Q: What does r2SCAN + SOC give for Zn4InAs3 (R-3m) (remark: The undoped crystal's own electrons and holes change the coefficient by 10 μV/K or more up to 10²¹ per cm³ at 300 K, up to 10²¹ at 600 K and up to 10²¹ at 900 K, and the second set's often at heavier doping and lower temperature too. Those values, of which some even have their sign reversed, hang on the overlap, and on giving electrons and holes the same relaxation time. r2SCAN can close a real gap. HSE06 gives these bands no gap)?
A: The undoped carriers of each sign (300 K) is 6.5e+20 per cm³, the undoped carriers of each sign (600 K) is 6.7e+20 per cm³ and the undoped carriers of each sign (900 K) is 7.1e+20 per cm³.

Q: What does HSE06 + SOC give for Al2GeS (I-42d, #122)?
A: The undoped carriers of each sign (900 K) is 2.8e+15 per cm³.

Task: estimate the HSE06 + SOC result for Sr4Bi6O19 (I23, #197).
Answer: undoped carriers of each sign (900 K) 2.1e+16 per cm³

Task: estimate the HSE06 + SOC result for CaPt3O6 (Cmmm, #65).
Answer: undoped carriers of each sign (600 K) 2.5e+16 per cm³ and undoped carriers of each sign (900 K) 1.1e+18 per cm³

Task: estimate the HSE06 + SOC result for Li2BaCd2Ge2 (R-3m, #166).
Answer: undoped carriers of each sign (300 K) 8.2e+20 per cm³, undoped carriers of each sign (600 K) 8.5e+20 per cm³ and undoped carriers of each sign (900 K) 9.1e+20 per cm³

Task: estimate the r2SCAN + SOC result for half-Heusler ZrPdSn (remark: The undoped crystal's own electrons and holes change the coefficient by 10 μV/K or more up to 10¹⁹ per cm³ at 600 K and up to 10²⁰ at 900 K, and the second set's often at heavier doping and lower temperature too. Those values, of which some even have their sign reversed, hang on the gap, and on giving electrons and holes the same relaxation time. HSE06 gives these bands a gap of 0.63 eV).
Answer: undoped carriers of each sign (300 K) 1.8e+15 per cm³, undoped carriers of each sign (600 K) 9.3e+17 per cm³ and undoped carriers of each sign (900 K) 9.7e+18 per cm³

Task: estimate the HSE06 + SOC result for Pt5GaP (P4/mmm, #123).
Answer: undoped carriers of each sign (300 K) 1.2e+21 per cm³, undoped carriers of each sign (600 K) 1.2e+21 per cm³ and undoped carriers of each sign (900 K) 1.3e+21 per cm³

Q: What does HSE06 + SOC give for YNbRh2Sb2 (Pmn21, #31)?
A: The undoped carriers of each sign (600 K) is 2.5e+15 per cm³ and the undoped carriers of each sign (900 K) is 1.9e+17 per cm³.

Task: estimate the HSE06 + SOC result for TaMoN (P4/nmm, #129).
Answer: undoped carriers of each sign (300 K) 5.3e+21 per cm³, undoped carriers of each sign (600 K) 5.3e+21 per cm³ and undoped carriers of each sign (900 K) 5.4e+21 per cm³

Q: What does HSE06 + SOC give for Cs2TeI6 (Fm-3m)?
A: The undoped carriers of each sign (900 K) is 1.1e+16 per cm³.

Q: What does r2SCAN + SOC give for Ag2GeP2 (I-42d, #122) (remark: The undoped crystal's own electrons and holes change the coefficient by 10 μV/K or more up to 10¹⁹ per cm³ at 300 K, up to 10¹⁹ at 600 K and up to 10²⁰ at 900 K, and the second set's often at heavier doping and lower temperature too. Those values, of which some even have their sign reversed, hang on the overlap, and on giving electrons and holes the same relaxation time. r2SCAN can close a real gap. HSE06 gives these bands a gap of 0.19 eV)?
A: The undoped carriers of each sign (300 K) is 5.6e+18 per cm³, the undoped carriers of each sign (600 K) is 1.2e+19 per cm³ and the undoped carriers of each sign (900 K) is 2e+19 per cm³.

Task: estimate the r2SCAN + SOC result for ordered HgTe0.8S0.2 (R3m, #160) (remark: The undoped crystal's own electrons and holes change the coefficient by 10 μV/K or more up to 10¹⁹ per cm³ at 300 K, up to 10²⁰ at 600 K and up to 10²⁰ at 900 K, and the second set's often at heavier doping and lower temperature too. Those values, of which some even have their sign reversed, hang on the gap, and on giving electrons and holes the same relaxation time. r2SCAN usually makes a gap too narrow. HSE06 gives these bands no gap).
Answer: undoped carriers of each sign (300 K) 5.1e+18 per cm³, undoped carriers of each sign (600 K) 2.1e+19 per cm³ and undoped carriers of each sign (900 K) 4.3e+19 per cm³

Q: What does r2SCAN + SOC give for Ag2SiP2 (I-42d) (remark: The undoped crystal's own electrons and holes change the coefficient by 10 μV/K or more up to 10¹⁸ per cm³ at 600 K and up to 10¹⁹ at 900 K, and the second set's often at heavier doping and lower temperature too. Those values, of which some even have their sign reversed, hang on the gap, and on giving electrons and holes the same relaxation time. r2SCAN usually makes a gap too narrow. HSE06 gives these bands a gap of 0.62 eV)?
A: The undoped carriers of each sign (300 K) is 5.6e+15 per cm³, the undoped carriers of each sign (600 K) is 4.6e+17 per cm³ and the undoped carriers of each sign (900 K) is 2.7e+18 per cm³.

Q: What does HSE06 + SOC give for copper gallium telluride (CuGaTe2) (R3m, #160)?
A: The undoped carriers of each sign (300 K) is 2.2e+19 per cm³, the undoped carriers of each sign (600 K) is 5.3e+19 per cm³ and the undoped carriers of each sign (900 K) is 9.5e+19 per cm³.

Task: estimate the r2SCAN + SOC result for SrCu2GeS4 (P3221, #154).
Answer: undoped carriers of each sign (900 K) 1.5e+16 per cm³

Q: What does r2SCAN + SOC give for Mg6Bi2PN (Fm-3m) (remark: The undoped crystal's own electrons and holes change the coefficient by 10 μV/K or more up to 10¹⁸ per cm³ at 600 K and up to 10¹⁹ at 900 K, and the second set's often at heavier doping and lower temperature too. Those values hang on the gap, and on giving electrons and holes the same relaxation time. r2SCAN usually makes a gap too narrow. HSE06 gives these bands a gap of 0.61 eV)?
A: The undoped carriers of each sign (300 K) is 6.3e+13 per cm³, the undoped carriers of each sign (600 K) is 7.3e+16 per cm³ and the undoped carriers of each sign (900 K) is 1.1e+18 per cm³.